DFT results

Crystal; Space group; Functional; Remark; Formation energy referenced to the Pmmn phases of SrCu₂O₃ and CdCu₂O₃ [meV atom⁻¹]
CdCu₄O₆Sr; Pmm2, orthorhombic; HSE06; doubtful: the cell and its end members may not have kept one structure; 7.105